crystal	space group	system	functional	spin polarisation of the electronic states near the Fermi level [%]	net μ_spin per cell [μB]	largest local spin magnetic moment μ_spin [μB]
cubic MgSc3S	Pm-3m, no. 221	Mn_Mg defect, sublattice concentration 1/8	r²SCAN	-3.51	3.415	4.180